{"compound": "clean TiN(100) surface", "system": "bis(cyclopentadienyl)ruthenium adsorbed on a full inhibitor layer of acetic acid (bound by AcOH → C2H3O2* + ½ H2; 5.6 per nm²), less one molecule per cell,, surface cell area 1.78 nm², p = 10 Pa", "method": "transition-state theory on rev-vdW-DF2//r2SCAN+rVV10", "remark": "not checked against measurements; with estimated vibrations", "log10 of the equilibrium fractional coverage by the intact molecule, ignoring reactions (250 °C)": -4.4}
{"compound": "H-saturated Si(001)-(2×1) surface", "system": "reaction SnCl2(g) + H* → SnHCl2* (insertion in a surface bond) at a surface Ge atom next to Si, in-plane supercell area of 2.36 nm²", "method": "r2SCAN+rVV10", "remark": "not checked against measurements", "adsorption energy before reaction (negative if bound) [eV]": -0.68, "reaction energy (from the separated reactants to the product) [eV]": -0.70}
{"compound": "isolated slab with 8 metal-atom layers built from bulk P21/c Hf0.5Zr0.5O2 in the (110) orientation", "system": "alternating Hf/Zr layers, 3 substitution(s) of 2 F for one O per 38 Å² cell on each side", "method": "r2SCAN+rVV10", "remark": "not checked against measurements", "spacing between cation layers 7 and 8 (counted from the face with the higher vacuum level) [Å]": 1.589}
{"compound": "the gas-phase dissociative ionization e⁻ + SnCl4(SMe2) → SnCl4⁺ + Me2S + 2 e⁻", "method": "PBE0-D3(BJ)//ωB97X-D3(BJ)", "remark": "not checked against measurements", "thermochemical threshold energy at 0 K [eV]": 11.62}
{"compound": "amorphous Ta2O5 with 4.7 OH per nm²", "system": "reaction O-H* + MoO2Cl2 → O-MoO2Cl* + HCl at a full inhibitor layer of butanethiol (bound by BuSH + OH* → C4H9S* + H2O; 3.1 per nm²), less one molecule per cell,, 1.27 nm² cell", "method": "r2SCAN+rVV10", "remark": "not checked against measurements; one patch of a glass that a learned potential made; the separated products may be too high; the slab has a lower form", "reaction energy (from the separated reactants to the separated products) [eV]": -0.30}
{"compound": "O-deficient site (V_O) with added N close to the a-HfO2/a-InGa3Zn2O8 interface", "system": "in the amorphous HfO2, 0.1 Å away from interface 2", "method": "DFT-HSE06", "remark": "one site in one model; the glass itself may hold the carrier; includes a wider rearrangement of the stack; its depth differs with its charge; this method missed its lab check", "transition level above valence band of amorphous InGa3Zn2O8 (+4/+1) [eV]": 2.01}
{"compound": "C atom occupying a grain-boundary interstice in hcp Ru, asymmetric 70° boundary, (10 -6 -4 1)/(8 -6 -2 -9)", "system": "rank 89 among 94 sites, lowest MLIP energy first, solute density 0.99 nm⁻²", "method": "DFT-PBEsol", "remark": "not checked against measurements", "segregation energy from its most stable site in bulk Ru (negative if bound) [eV]": 0.59}
{"compound": "near-surface H out-diffusion in Mo(110)", "system": "1.8 H/nm², most stable site at depth 2.15–4.3 Å → most stable subsurface site at depth ≤ 2.15 Å, no tunneling correction", "method": "r2SCAN+rVV10 + harmonic transition-state theory on rescaled rev-vdW-DF2 geometries and vibrations", "log10 of the rate constant in s⁻¹ (200 °C)": 9.4, "log10 of the rate constant in s⁻¹ (300 °C)": 10.1, "log10 of the rate constant in s⁻¹ (400 °C)": 10.6}
{"compound": "a-In–Ga–Zn–O with cation ratio In:Ga:Zn = 2:2:1", "system": "Ga atom (bonded to 4 O; 3.45 Å from the defect) at interstitial H (charge -1; as a hydroxyl; nearest metals Ga at 2.3 Å, Ga at 2.8 Å, In at 2.9 Å, Zn at 2.9 Å and In at 3.3 Å)", "method": "HSE06 on r2SCAN geometries", "remark": "such values missed their lab check; a learned potential made the glass; metals trap two of the electrons, and in HSE06 such forms are almost never as stable as charge +1; includes a lasting rearrangement of the glass; the sign means little, as η is near 1", "quadrupole coupling C_Q of ⁷¹Ga [MHz]": -18.0}
{"compound": "O interstitial in amorphous In-Ga-Zn-O (In:Ga:Zn = 2:3:1)", "system": "site that forms a peroxide in charge state 0, with one O bonded to Ga at 1.97 Å and In at 2.33 and 2.58 Å and the other to In at 2.29 and 2.43 Å, EF at the CBM, referenced to ½O2", "method": "DFT-r2SCAN", "remark": "a learned potential made the glass; not checked against measurements, and a related check on crystals missed; one site in one model", "formation energy (charge 0) [eV]": 0.69, "formation energy (charge -2) [eV]": -1.45}
{"compound": "the gas-phase reaction Pb(NEt2)2 → Pb(NHEt)(NEt2) + C2H4", "method": "PBE0-D3(BJ)", "magnitude of the transition state's imaginary frequency [cm-1]": 1242, "C-H distance in the transition state (breaking bond) [Å]": 1.648, "N-C distance in the transition state (breaking bond) [Å]": 1.516, "N-H distance in the transition state (forming bond) [Å]": 1.179}
{"compound": "gaseous PdF3⁻", "system": "anion of: palladium trifluoride", "method": "ωB97M-V//ωB97X-D3(BJ)", "ground-state spin multiplicity": 1}
{"compound": "α-cristobalite SiO2(101) terminated by 4.9 non-geminal single silanol groups per nm²", "system": "reaction O-H* + SiMe3(NMe2) → O-SiMe3* + HNMe2 (first ligand exchange), A = 1.63 nm² per surface cell", "method": "RPBE//r2SCAN+rVV10", "remark": "not checked against measurements", "adsorption energy before reaction (negative if bound) [eV]": -0.02, "reaction energy (from the separated reactants to the separated products) [eV]": -0.62, "reaction energy (from the separated reactants to the adsorbed products, before desorption) [eV]": -0.86, "desorption energy of the gaseous product [eV]": 0.24}
{"compound": "tetragonal SrTiO3", "space_group": "I4/mcm", "system": "Cu on Ti's site, charge -2, spin 1/2, about C1 symmetry, nucleus: Ti with 6 O at 1.86 to 2.06 Å, 3.84 Å from the atom with the most spin, mean of 2 alike", "method": "r2SCAN on HSE06 geometries", "remark": "not checked against measurements; some of the distortion may be the host's own", "quadrupole coupling eQVzz/h of ⁴⁷Ti [MHz]": 7.03}
{"compound": "CH3CH(CH2)NCHCNC(CH2)CH2(a) → CH3CH(CH)NCHCNC(CH2)CH2(a) + H(a) on the Ni(111) facet", "method": "harmonic transition-state theory on RPBE//rev-vdW-DF2", "log10 of the forward rate constant in s⁻¹ (200 °C)": 9.1, "log10 of the forward rate constant in s⁻¹ (300 °C)": 9.8, "log10 of the forward rate constant in s⁻¹ (400 °C)": 10.4, "log10 of the backward rate constant in s⁻¹ (300 °C, per site at unit coverages)": 8.0}
{"compound": "the Σ37 (743)[-111] symmetric tilt grain boundary in bcc Nb", "method": "PBEsol + Landauer transport", "remark": "the same calculation in r2SCAN missed its lab check; may depend on the cell's size", "specific resistance [fΩ m²]": 0.531, "mean electron reflection probability [%]": 50.2, "Landauer conductance per area [×10¹⁵ S/m²]": 0.9452}
{"compound": "bare monoclinic ZrO2(-111)", "system": "ordered monolayer of the thiol C10H5F17S (R-SH → RS* + H*, R = 1H,1H,2H,2H-perfluorodecyl, H* on a surface anion), 2.25 molecules per nm², 1 per cell", "method": "BEEF-vdW on rev-vdW-DF2 geometries", "remark": "this kind of calculation missed its lab check; such changes were mostly too negative", "change in work function on coating (the step in the vacuum level, with no band bending) [eV]": 0.65}
{"compound": "amorphous In-Ga-O with In:Ga = 1:1", "system": "O atom (bonded to 3 In and 1 Ga at 1.98 to 2.32 Å), defect-free quenched configuration #1", "method": "DFT-r2SCAN", "remark": "such values missed their lab check; a learned potential made the glass", "quadrupole coupling C_Q of ¹⁷O [MHz]": 2.45, "field-gradient asymmetry η": 0.56}
{"compound": "the gas-phase reaction HfCp2Cl2 + cyclo[OSiH2OSiH2OSiH2] → Hf(OSiH2OSiH2OSiH2Cl)Cp2Cl", "system": "second reactant: a molecular model of a siloxane ring of three Si; surface modeled: silica", "method": "ωB97M-V//ωB97X-D3(BJ)", "Eckart tunneling factor at the highest transition state (100 °C)": 1, "Eckart tunneling factor at the highest transition state (200 °C)": 1, "Eckart tunneling factor at the highest transition state (300 °C)": 1, "Eckart tunneling factor at the highest transition state (400 °C)": 1}
{"compound": "amorphous In-Ga oxide (In:Ga = 3:1)", "system": "In atom (bonded to 6 O; to 5 O without the defect; 3.87 Å from the defect) at an O vacancy (charge 0; the missing O was bonded to 3 In and 1 Ga; nearest metals In at 1.9 Å, In at 2.2 Å, In at 2.5 Å, Ga at 3.1 Å and Ga at 3.5 Å)", "method": "DFT-r2SCAN", "remark": "not checked against measurements; a learned potential made the glass; it may ionize in a larger cell; includes a lasting rearrangement of the glass; with the core hole its sign may differ", "initial-state In 1s binding-energy shift (relative to its element's mean in the defect-free film) [eV]": -0.20, "initial-state In 1s binding-energy shift (relative to the same atom without the defect) [eV]": -0.11}
{"compound": "hydrogen-terminated silicon (111) surface (one H per topmost atom) after replacing 7.8 hydrogen atoms per square nanometer with fluorine", "system": "recoil ejection of F from the surface, F knocked outward at 0° to the surface normal, no atom higher, 1 F-Si bond to the substrate, 1.15 nm² supercell at 0 K", "method": "HSE06 on r2SCAN geometries", "remark": "the same calculation in r2SCAN missed its lab check on differences between elements' cohesive energies", "frozen-atom removal energy (to take neutral F far away with every atom frozen) [eV]": 5.61}
{"compound": "gaseous Pt(CO)", "system": "name: carbonylplatinum", "method": "ωB97M-V//ωB97X-D3(BJ)", "remark": "not checked against measurements", "vertical electron affinity [eV]": 0.93, "adiabatic electron affinity [eV]": 0.98, "anion vertical detachment energy [eV]": 0.99}
{"compound": "amorphous InGaZnO4 cooled from the melt at 270 K/ps", "system": "In atom (bonded to 5 O; to 6 O without the defect; 2.62 Å from the defect) at an O vacancy (charge +2; the missing O was bonded to 1 In, 1 Ga and 1 Zn; nearest metals In at 2.6 Å, Zn at 2.7 Å, Zn at 2.8 Å, Ga at 2.9 Å and In at 3.1 Å)", "method": "DFT-r2SCAN", "remark": "not checked against measurements; a learned potential made the glass; includes a lasting rearrangement of the glass; without the cell's charged background, about 0.2 eV higher per unit of positive charge; with the core hole its sign may differ", "initial-state In 1s binding-energy shift (relative to its element's mean in the defect-free film) [eV]": 0.07, "initial-state In 1s binding-energy shift (relative to the same atom without the defect) [eV]": 0.44}
{"compound": "anatase TiO2 supercell of 16 formula units with 2 Ti replaced by B and 1 O vacancy", "system": "most stable ordering identified (P-1), optimized at zero stress, undistorted anatase axes labeled so that a ≤ b", "method": "PBEsol on r2SCAN+rVV10 geometries", "remark": "not checked against measurements", "mean Born effective charge of O along a [e]": -2.97, "mean Born effective charge of O along b [e]": -2.81, "mean Born effective charge of O along c [e]": -2.60}